Computed values

## bilayer of GaSe-type Ga2SeTe (Te-Ga-Ga-Se from the bottom) on GaSe-type Ga2SeTe (Se-Ga-Ga-Te from the bottom) midway between AbbA BccB and AbbA CaaC stacking, sites lettered from the bottom, anions in capitals
r2SCAN+rVV10 results
remark: not checked against measurements
relative energy with respect to AbbA BccB stacking: 15.25 meV per unit cell
vertical distance between the nearest atomic planes of adjacent layers: 3.730 Å

## 4H-CSi, Mg replacing Si neighboring As replacing Si, in its lowest form at each charge
r2SCAN results
remark: not checked against measurements
V_rel (q = -1, EF = VBM): 9.6 Å³
relaxation volume in charge state -1 with the Fermi level at the conduction band minimum: 9.2 Å³
biaxial strain coefficient of the formation energy ((001) plane, tensile strain positive) in charge state -1, Fermi energy at the valence-band maximum: -229 meV/%
lowest slope of formation energy vs. tensile strain among defect orientations, uniaxial stress along [100], charge -1, Fermi level at the valence band maximum: -94 meV/%
strain coefficient of the formation energy (tension positive) for uniaxial loading along [100] with free lateral relaxation, most positive over orientations, charge -1, Fermi level at EV: -90 meV/%